NbV2Si6 (niobium vanadium silicide) (C222, no. 21) by N12 → calculated band gap 0.00 eV
intermetallic Zr2PtCuAl4 (Amm2, no. 38) by TM (remark: doubtful: it includes the strain energy of another functional's geometry) → formation energy -0.63 eV per atom